Calculated properties

r²SCAN run on Si8Ta2TiZr [#38], neutral H_i center, calculated in a cell of 36 atoms finished: average DOS within approximately ±0.4 eV of the Fermi level = 0.393 states/eV per atom
r²SCAN+SOC run on BaCaGe(100) surface [#62], 8.5 Å thick finished: electron work function = 3.50 eV
DFT-LDA run on S2Sb5Se5(100) surface [#12], 6.6 Å thick finished: electron work function = 5.19 eV
GGA-PBEsol run on SiSn2Sr6 [#157], neutral V_Sn center, pure-element reservoirs, 27-atom supercell (remark: doubtful) finished: formation enthalpy = 2.50 eV
HSE run on SrCaAg2As2 [P-3m1], (11-20) surface, 4.5 Å film finished: CBM depth below vacuum = 2.99 eV
GGA-PBEsol run on B20 CoSi, Au_Si center, 1 out of 16 finished: highest spin moment of any atom = 0.110 Bohr magnetons
r²SCAN run on BFeIr, (100) thin film, ≈8-Å-thick layer with the outermost Fe substituted by Ru, indices in the ordered crystal's lattice basis finished: average DOS within approximately ±0.2 eV of the Fermi level = 0.444 states/eV per atom, DOS spin polarization near E_F = -22.29 %, highest spin moment of any atom = 3.055 Bohr magnetons
DFT-LDA run on β-cristobalite-type GeO2(110) surface [#122], 5.4 Å thick (remark: doubtful: it includes the strain energy of another functional's geometry) finished: surface energy per unit area = 1.63 J/m^2
r²SCAN+D3(BJ)-ATM run on Al3AsP2 [#115], neutral Al_As center, pure-element reservoirs, 48-atom supercell finished: formation enthalpy = 4.09 eV
HSE run on S2Y(001) surface [#14], 3.9 Å thick finished: CBM depth below vacuum = 3.35 eV
OFR2 run on Pt4SSe7 [#156], Rh_Pt center (site 4 of 4), 1 out of 12 (remark: doubtful: it includes the strain energy of another functional's geometry) finished: energy of substitution = -0.25 eV
vdW-DF2 run on Ag3CuI4 [#121], neutral V_Cu center, pure-element reservoirs, 32-atom supercell finished: formation enthalpy = 0.30 eV
N12 run on C6Sc8Ti [#1], well-separated dopants finished: average DOS within approximately ±0.4 eV of the Fermi level = 0.690 states/eV per atom
HSE run on CdSeTeZn [#6], P_Te center (next to 1 Cd and 3 Zn), 1 out of 8 finished: theoretical largest E_g near the Fermi energy = 1.541 eV, theoretical gap between the highest occupied and lowest unoccupied levels = 0.000 eV
GGA-PBEsol run on Pt2Ni3CuAl6 [Amm2], neutral Ni-on-Al antisite (next to 6 Al, 2 Cu, 2 Ni and 4 Pt), 24-atom cell finished: average DOS within approximately ±0.4 eV of the Fermi level = 0.417 states/eV per atom
r²SCAN run on Al7BSb8 [#44] finished: formation energy = -0.04 eV/atom